CdMgSSe in R3m, under biaxial strain of +1.5% in the (0001) plane, other dimensions fixed by DFT-PBEsol (remark: doubtful) => mean electronic relative permittivity 5.678, long-wavelength refractive index (mean over directions) 2.383
K₃InBr₄ in I4/mmm, +1.2% biaxial strain parallel to (001) by DFT-PBEsol => mean electronic relative permittivity 3.471, long-wavelength refractive index (mean over directions) 1.863